{"compound": "trichromium silicide (Cr3Si)", "space_group": "Fm-3m", "system": "+3% biaxial strain in the (110) plane", "method": "MACE-MPA-0 (machine-learned potential)", "strain energy [meV atom⁻¹]": 16.04, "half-trace of the in-plane stress tensor (compression negative) [GPa]": 7.102}
{"compound": "In2S2Se", "space_group": "Cc", "system": "-3% biaxial strain in the (001) plane", "method": "DFT-PBEsol", "strain energy [meV atom⁻¹]": 19.22, "half-trace of the in-plane stress tensor (compression negative) [GPa]": -4.387}
{"compound": "GeBi4Te7", "space_group": "P-3m1", "system": "+4.5% shear strain between [1-100] and [0001]", "method": "rev-vdW-DF2", "strain energy [meV atom⁻¹]": 6.852, "shear stress component [GPa]": 1.490}
{"compound": "Pt2Mo-type VNi2", "system": "+3% uniaxial strain along [100]", "method": "PET-OMAD-S (machine-learned potential)", "strain energy [meV atom⁻¹]": 5.452, "uniaxial tensile stress (negative in compression) [GPa]": 4.681}
{"compound": "ordered CdSe0.5Te0.5", "space_group": "P3m1", "system": "+2.25% biaxial strain in the (0001) plane, other dimensions held", "method": "bond-order (force field)", "strain energy [meV atom⁻¹]": 9.834, "half-trace of the in-plane stress tensor (compression negative) [GPa]": 2.146}
{"compound": "NbZrCN", "space_group": "P4/mmm", "system": "-1.5% uniaxial strain along [100], other dimensions held", "method": "MACE-MPA-0 (machine-learned potential)", "strain energy [meV atom⁻¹]": 4.367, "uniaxial tensile stress (negative in compression) [GPa]": -8.079}
{"compound": "TaNb3CN3", "space_group": "Pmm2", "system": "-1% uniaxial strain along [001]", "method": "PET-OMAD-S (machine-learned potential)", "strain energy [meV atom⁻¹]": 1.528, "uniaxial tensile stress (negative in compression) [GPa]": -4.598}
{"compound": "ordered Ga0.25Al0.75N", "space_group": "P-4m2", "system": "-2.4% biaxial strain in the (110) plane", "method": "DFT-r2SCAN", "strain energy [meV atom⁻¹]": 12.41, "half-trace of the in-plane stress tensor (compression negative) [GPa]": -7.854}
{"compound": "Co7Cu", "space_group": "C2/m", "system": "+1% uniaxial strain along [001], other dimensions held", "method": "MEAM (force field)", "strain energy [meV atom⁻¹]": 0.968, "uniaxial tensile stress (negative in compression) [GPa]": 2.675}
{"compound": "ScAlN2", "space_group": "P4/mmm", "system": "-1% uniaxial strain along [100]", "method": "PET-OMat-S (machine-learned potential)", "strain energy [meV atom⁻¹]": 1.402, "uniaxial tensile stress (negative in compression) [GPa]": -4.350}
{"compound": "ordered Na2S0.5Se0.5", "space_group": "P4/mmm", "system": "+2% biaxial strain in the (001) plane, other dimensions held", "method": "DFT-PBEsol", "strain energy [meV atom⁻¹]": 2.597, "half-trace of the in-plane stress tensor (compression negative) [GPa]": 1.255}
{"compound": "CoNiAl", "space_group": "I4mm", "system": "+1.5% uniaxial strain along [110]", "method": "SevenNet-l3i5 (machine-learned potential)", "remark": "doubtful: it relaxed to a cell whose proportions differ from the given one's by over 8%", "strain energy [meV atom⁻¹]": 1.137, "uniaxial tensile stress (negative in compression) [GPa]": 2.061}